Compound; Space group; Method; Remark; Enthalpy of formation [eV atom⁻¹]
rhombohedral LaPt4CuGa2; R-3m; r2SCAN+D3(BJ); -; -0.77
orthorhombic LuHf2In5; Cmmm; r2SCAN+SOC; doubtful: it includes the strain energy of another functional's geometry; -0.23
rhombohedral Ba3Au2In7; R-3m; PET-OMat-S (machine-learned potential); -; -0.47
tetragonal KLaNb2O6; I-42m; MACE-MPA-0 (machine-learned potential); -; -2.80
monoclinic NbW2MoS8; Pm; DFT (r2SCAN); doubtful: it includes the strain energy of another functional's geometry; -1.02
orthorhombic LaIrAuAl5; Imm2; DFT (r2SCAN); -; -0.75
rhombohedral Hf6Zn7; R-3m; vdW-DF2; doubtful: it includes the strain energy of another functional's geometry; -0.15
tetragonal Sr2PbSnO; P4/mmm; DFT (LDA); doubtful: it includes the strain energy of another functional's geometry; -1.34
trigonal Sc3NiAu2; P-3m1; SevenNet-0 (machine-learned potential); -; -0.71
Ta8Rh2GaSn; P422; hybrid DFT (HSE06); -; -0.23
monoclinic Ba2Ti3Se8; C2/m; DFT (r2SCAN); -; -1.57
Ca4MgNbO6; C2/m; OFR2; doubtful: it includes the strain energy of another functional's geometry; -2.61
InGaSeTe; P63mc; r2SCAN+D3(BJ); -; -0.54
rhombohedral VHf2TaC4; R-3m; DFT (r2SCAN); -; -0.87
tetragonal HfGe2BiO8; I-4m2; hybrid DFT (HSE06); doubtful: it includes the strain energy of another functional's geometry; -1.90
monoclinic KLaHf2O6; C2/m; DFT (LDA); doubtful: it includes the strain energy of another functional's geometry; -3.39
K2SBrCl5; I4mm; DFT (r2SCAN); -; -1.12
W2Mo3; I4/mmm; PET-OMat-S (machine-learned potential); -; -0.01
Ca6SbP5; P31m; DFT (LDA); -; -1.10
TiMnRh2; P4/mmm; DFT (PBEsol); -; -0.49
orthorhombic Cu2InSn; Pmc21; GAM; doubtful: it relaxed to a cell whose proportions differ from the given one's by over 8%; 0.02
tetragonal SrGaAlSe4; P4/nbm; hybrid DFT (HSE06); -; -1.32
tetragonal Fe4Co5; I4/mmm; DFT (r2SCAN); -; -0.16
monoclinic AgNb3O8; Cm; DFT (r2SCAN); -; -2.49